r2SCAN+U predicts that CaEu$_{3}$V$_{4}$O$_{12}$ in Pm has a Eu 5d orbital occupancy per atom of 1.0, a band center ε_5d − E$_{F}$ of occupied Eu states of -4.96 eV, a Eu 4f orbital occupancy per atom of 6.6, a band center ε_4f − E$_{F}$ of occupied Eu states of -0.75 eV, a V 3d orbital occupancy per atom of 3.0 and a band center ε_3d − E$_{F}$ of occupied V states of -3.86 eV. r²SCAN predicts that SrSbO$_{2}$Cl in Cmcm has a Cl 3p orbital occupancy per atom of 5.7 and a DOS-weighted average of E − E$_{VBM}$ over occupied Cl 3p states of -2.76 eV. r2SCAN+rVV10 predicts that NaEu$_{2}$Se$_{3}$ in Immm has a Eu 5d orbital occupancy per atom of 1.6, a Eu 4f orbital occupancy per atom of 6.6, a band center ε_4f − E$_{F}$ of occupied Eu states of -0.54 eV, a Se 4p orbital occupancy per atom of 4.7 and a band center ε_4p − E$_{F}$ of occupied Se states of -2.02 eV. r2SCAN+U gives CuCdPdO$_{4}$ in Imma a Cu 3d orbital occupancy per atom of 9.2, a DOS-weighted average of E − E$_{VBM}$ over occupied Cu 3d states of -3.36 eV, a Cd 4d orbital occupancy per atom of 9.9, a DOS-weighted average of E − E$_{VBM}$ over occupied Cd 4d states of -7.25 eV, a Pd 4d orbital occupancy per atom of 7.9 and a DOS-weighted average of E − E$_{VBM}$ over occupied Pd 4d states of -3.90 eV.